Simulation summary

Q: What does LDA give for tetragonal PtPdNi2Si2 in P4mm?
A: The calculated band gap is 0.00 eV.

Q: What does r²SCAN give for Si substituting for Ga in TaV2Ga in P4/mmm (1 in 8)?
A: The lattice constant a is 3.205 Å, the lattice constant c is 5.711 Å, the mean distance from the doped site to its 14 nearest neighbours is 2.820 Å and the change in volume per atom is -0.512 %.

Q: What does GGA-PBEsol give for the (010) surface of Au6Ag2Ge in Cmmm (14.1 Å film)?
A: The work function is 5.07 eV.

Q: What does HSE06 give for a magnesium dopant on an indium site (Mg_In) in orthorhombic InGaZnO4 in Cmcm (1 in 4) (remark: doubtful)?
A: The net spin moment of the cell is 1 μB.

Q: What does HLE17 give for cubic RhAsS in P2_13?
A: The calculated band gap is 1.07 eV.
When RhAsS (phase not stated) is measured, the band gap is 1.2 eV.

Task: estimate the PBEsol+DMFT result for orthorhombic ZrPdSb in Pnma.
Answer: largest lasting moment of a d shell in the paramagnet 0.000 μB, largest instantaneous moment of a d shell 0.705 μB and mass enhancement of the quasiparticles 1.005

Task: estimate the PET-OMat-S (machine-learned potential) result for Cu2Al2Se2TeS in P1.
Answer: energy of formation -0.58 eV/atom

Task: estimate the r2SCAN+D3(BJ) result for a neutral Nb-on-Ti antisite in TiNb4C4 in I4/m (36-atom cell).
Answer: density of states within about 0.4 eV of the Fermi level 0.404 states/eV per atom

Task: estimate the SevenNet-0 (machine-learned potential) result for Ge substituting for P (3-fold site) in Ca3Cu2Zn2P4 in P-3m1 (1 in 12).
Answer: substitution energy 1.35 eV

Q: What does N12 give for a sulfur dopant on a phosphorus site (S_P) in tetragonal CuAl3P2Se2 in P-4m2 (1 in 8)?
A: The calculated widest gap near the Fermi level is 0.807 eV and the calculated gap between filled and empty levels is 0.000 eV.

Task: estimate the r²SCAN result for monoclinic Yb2OS2 (010) in P2_1/c (10.0 Å film) (remark: 4f levels left out).
Answer: electron affinity 3.30 eV

Q: What does LDA give for tetragonal ZrIrSb in P-42m?
A: The density of states within about 0.4 eV of the Fermi level is 0.338 states/eV per atom.

Q: What does LDA give for a neutral selenium-site vacancy (V_Se) (site 1 of 5) in triclinic WMo3S3Se5 in P1 (24-atom cell, from the pure elements) (remark: doubtful: it includes the strain energy of another functional's geometry)?
A: The defect formation energy is 3.05 eV.

Q: What does SG4 give for an iridium dopant on a gallium site (Ir_Ga) in wurtzite GaP (1 in 18)?
A: The substitution energy is 1.85 eV.

Task: estimate the MACE-MPA-0 (machine-learned potential) result for trigonal Sc3Ir2Co (10-10) in P-3m1 (3.9 Å film).
Answer: surface energy 1.59 J/m2

Q: What does HSE06 give for the (100) surface of In3P2As in C2 (18.9 Å film)?
A: The calculated smallest direct gap is 1.412 eV.

Task: estimate the MS0 result for a neutral gold-site vacancy (V_Au) (next to 6 Au, 2 Ga and 4 Y) in triclinic Y3Au7Ga4 in P-1 (28-atom cell, from the pure elements) (remark: doubtful: it includes the strain energy of another functional's geometry).
Answer: defect formation energy 1.40 eV

Q: What does GGA-PBEsol give for tetragonal BaNiZnAs2 in I-4m2?
A: The volume is 20.3 Å³/atom.

Task: estimate the HSE06 result for trigonal Ra2SrCd6As6 in P-31m.
Answer: energy of formation -0.71 eV/atom

Q: What does DD-PBE0 give for orthorhombic WMo3S4Te4 in Pmm2?
A: The calculated widest gap near the Fermi level is 0.994 eV and the calculated gap between filled and empty levels is 0.994 eV.

Task: estimate the GGA-PBEsol result for orthorhombic FeCo3Ge (010) in Cmcm (14.1 Å film).
Answer: spin polarisation near the Fermi level -30.53 % and largest spin moment on one atom 2.688 μB

Task: estimate the rVV10 result for a rhenium dopant on a silicon site (Re_Si) in CdI2-type SiS2 in P-3m1 (1 in 24).
Answer: net spin moment of the cell 3 μB and largest spin moment on one atom 1.642 μB

Q: What does r2SCAN+D3(BJ) give for a neutral Al-on-Cu antisite in AgCuAl4 in P3m1 (24-atom cell)?
A: The density of states within about 0.4 eV of the Fermi level is 0.280 states/eV per atom.

Task: estimate the HSE06 result for a (010)-oriented film of Al2Si2O7 (about 12 Å thick (on the ordered crystal's own axes), with In for the outermost Al).
Answer: calculated band gap 4.35 eV